Calculated properties

* a-InGaZnO4, Zn atom (bonded to 5 O; 3.58 Å from the defect) at interstitial H (charge -1; as a hydroxyl; nearest metals Zn at 2.5 Å, Zn at 2.5 Å, Ga at 2.7 Å, In at 2.9 Å and Ga at 3.0 Å): LAK on r2SCAN geometries (remark: such values missed their lab check; a learned potential made the glass; it may ionize in a larger cell; metals trap two of the electrons, and in HSE06 such forms are almost never as stable as charge +1) ⁶⁷Zn quadrupole coupling constant (C_Q) 28.6 MHz